Computed values

[r2SCAN meta-GGA] ScMnYS4 (Imma, No. 74): enthalpy of formation = -1.95 eV/atom
[r2SCAN+U+rVV10] CoSbO6P (P-1, No. 2): maximum atomic magnetic moment μ_max = 2.56 μ_B, min(E_non-FM) − E_FM = -2 meV per magnetic atom
[r2SCAN meta-GGA] AlB3C3 (R-3c, No. 167): V/N = 8.8 Å³ per atom
[r2SCAN+U] FeMo2O4 (I41/amd): ρ_calc = 6.07 g/cm3, energy above the convex hull of competing phases = -12 meV per atom
[r2SCAN+rVV10] Au3Ba4Ra2Sb3 (11-20) (P-3m1, No. 164): surface energy σ = 0.60 J m-2
[r2SCAN meta-GGA] Al2B (Cmcm): magnetic moment = 0.00 μ_B/atom
[r2SCAN+rVV10] Ta2RuO7 (Pnna, No. 52): maximum atomic magnetic moment μ_max = 1.06 μ_B, spontaneous magnetization = 0.00 T, min(E_non-FM) − E_FM = -19 meV per magnetic atom
[r2SCAN meta-GGA] Nb2NiN4 (P-1, No. 2): enthalpy of formation = -0.73 eV/atom
[r2SCAN meta-GGA] Y2Sr2O5 (P-3m1, No. 164): ρ_calc = 4.82 g/cm3, energy above the convex hull of competing phases = 157 meV per atom, cohesive energy = 6.22 eV/atom
[r2SCAN+rVV10] Ti2SnO5 (C2/c): magnetic moment = 0.00 μ_B/atom
[r2SCAN+U] CrFeO3 (R3c, No. 161): incompressibility = 224 GPa
[r2SCAN+rVV10] CoC (P-3m1): V/N = 9.5 Å³ per atom
[r2SCAN meta-GGA] Zr5B4 (P-6m2, No. 187): ρ_calc = 6.28 g/cm3, energy above the convex hull of competing phases = 24 meV per atom, cohesive energy = 6.60 eV/atom, density of states at the Fermi level = 0.52 per eV per atom
[r2SCAN+rVV10] AlC (P-3, No. 147): enthalpy of formation = -0.03 eV/atom
[r2SCAN+rVV10] barium tantalum oxynitride (011) (Pmc21, No. 26): surface energy σ = 1.42 J m-2
[r2SCAN+rVV10] Sc3LaO6 (P21/c, No. 14), ISPIN = 1: ρ_calc = 4.81 g/cm3, cohesive energy = 7.26 eV/atom
[r2SCAN+U] VZrO3 (Pnma, No. 62): V/N = 10.9 Å³ per atom
[r2SCAN meta-GGA] BeZn2O3 (P21/c, No. 14): ρ_calc = 5.10 g/cm3, energy above the convex hull of competing phases = 59 meV per atom, cohesive energy = 4.57 eV/atom
[r2SCAN+rVV10] ilmenite-type silver bismuthate: enthalpy of formation = -0.71 eV/atom
[r2SCAN+rVV10] Rh2ZnSiS6 (P41212, No. 92): V/N = 17.7 Å³ per atom
[r2SCAN meta-GGA] Si2O3F2 (P321, No. 150): magnetic moment = 0.00 μ_B/atom
[r2SCAN meta-GGA] AlGaFe2 (I4/mmm, No. 139): maximum atomic magnetic moment μ_max = 2.47 μ_B, spontaneous magnetization = 0.00 T, abs(P(E_F)) = 0.00 %, min(E_non-FM) − E_FM = -123.6 meV per magnetic atom
[r2SCAN+U] delafossite cuprous ferrite: shear modulus G = 53 GPa, modulus of elasticity = 142 GPa
[HSE06 hybrid DFT] Sb2TeS2O14 (C2/m): calculated band gap = 3.36 eV
[r2SCAN meta-GGA] Li3RuO4 (P2/c): maximum atomic magnetic moment μ_max = 1.44 μ_B, spontaneous magnetization = 0.00 T, min(E_non-FM) − E_FM = -28 meV per magnetic atom
[r2SCAN meta-GGA] aluminum orthoborate (C2/c, No. 15): ρ_calc = 2.58 g/cm3, energy above the convex hull of competing phases = 45 meV per atom, cohesive energy = 6.57 eV/atom
[r2SCAN+U] NiCsO2 (Fd-3m, No. 227): shear modulus G = 25 GPa, modulus of elasticity = 68 GPa
[AMSET (on r2SCAN's bands)] ZnCdTe2 (P-4m2, No. 115), light: sun, lifetime: 1, gap: HSE06, bands: semilocal: electron mobility μ_n in the solar cell = 639.9 cm² V⁻¹ s⁻¹, hole mobility μ_p in the solar cell = 66.8 cm² V⁻¹ s⁻¹
[r2SCAN meta-GGA] Ga4CrGe (C2, No. 5): magnetic moment = 0.00 μ_B/atom
[r2SCAN+rVV10] PdMnSb6 (Pn-3, No. 201): enthalpy of formation = -0.15 eV/atom
[HSE06+D3] HfCoS3 (P21/m, No. 11): calculated band gap = 1.42 eV
[r2SCAN+U] Sc2MnCoO6 (P31m, No. 157): enthalpy of formation = -2.75 eV/atom